Calculated properties

* monoclinic Sr$_2$LaMoO$_6$ [P2$_1$/c, no. 14]: r2SCAN+U effective electron mass along c* 1.0 m_e, electron effective mass m$_e$* along the b direction 1.8 m_e, electron effective mass m$_e$* along the a direction 1.9 m_e
* rhombohedral AcGa$_3$(BO$_3$)$_4$ [R32, no. 155]: r2SCAN m$_n$* parallel to the (001) plane 0.50 m_e, electron m* (∥ c) 0.74 m_e
* Ba3In2(PO4)4 [P21/c]: r2SCAN electron effective mass m$_e$* along the b direction 0.48 m_e, m$_n$* at 14° to the bc-plane normal 0.52 m_e, m$_e$* (14° from [001]) 0.61 m_e
* Rb2CdO2 [Pbcn]: r2SCAN electron m* (∥ c) 0.35 m_e, electron effective mass m$_e$* along the b direction 0.39 m_e, electron effective mass m$_e$* along the a direction 0.45 m_e
* triclinic Mn$_5$Nb(PO$_4$)$_6$ [P1, no. 1]: r2SCAN+U electron effective mass along [101] 1.0 m_e, electron effective mass at 12° from [110] 10 m_e, electron effective mass at 13° from [011] 15 m_e
* PbEr₂S₄ [No. 62]: r2SCAN electron effective mass m$_e$* along the b direction 1.3 m_e, electron m* (∥ c) 1.7 m_e, electron effective mass m$_e$* along the a direction 2.3 m_e
* monoclinic C$_{11}$H$_{15}$Cl$_2$NO$_2$ [P2$_1$, no. 4]: r2SCAN+rVV10 electron effective mass m$_e$* along the b direction 2.7 m_e, electron effective mass m$_e$* along the a direction 25 m_e
* tetragonal LaIn(AsO$_4$)$_2$ [I$\bar{4}$, no. 82]: r2SCAN m$_n$* parallel to the (001) plane 0.34 m_e, electron m* (∥ c) 0.37 m_e
* Pr₂USe₅ [No. 62]: r2SCAN+rVV10 electron effective mass m$_e$* along the b direction 0.95 m_e, electron effective mass m$_e$* along the a direction 1.5 m_e, electron m* (∥ c) 2.1 m_e
* rhombohedral Tl$_3$Np$_3$ZrS$_8$ [R$\bar{3}$m, no. 166]: r2SCAN+rVV10 m$_n$* parallel to the (001) plane 0.36 m_e, electron m* (∥ c) 8.9 m_e
* hexagonal InF [P6$_3$/m, no. 176]: r2SCAN+rVV10 m$_n$* parallel to the (001) plane 1.0 m_e, electron m* (∥ c) 0.15 m_e
* triclinic VO(SeO$_3$)·H$_2$O [P$\bar{1}$, no. 2]: r2SCAN+U+rVV10 m$_e$* (2° from [001]) 1.5 m_e, m$_n$* at 12° to the bc-plane normal 29 m_e
* Li2SnSe3·7H2O [P-1]: r2SCAN+rVV10 electron effective mass at 3° from [1$\bar{1}$$\bar{1}$] 0.33 m_e, electron effective mass at 25° from [101] 0.56 m_e, electron effective mass at 6° from [11$\bar{1}$] 5.7 m_e
* monoclinic Na$_4$Ti$_5$O$_{12}$ [C2/m, no. 12]: r2SCAN electron effective mass m$_e$* along the b direction 2.1 m_e, electron effective mass at 19° from c* 19 m_e, electron effective mass m$_e$* at 19° from a 20 m_e
* BaNbVO6 [P3]: r2SCAN m$_n$* parallel to the (001) plane 10 m_e, electron m* (∥ c) 34 m_e
* orthorhombic LiYb(CN$_2$)$_2$ [Pbcn, no. 60]: r2SCAN electron effective mass m$_e$* along the a direction 3.5 m_e, electron effective mass m$_e$* along the b direction 13 m_e, electron m* (∥ c) 35 m_e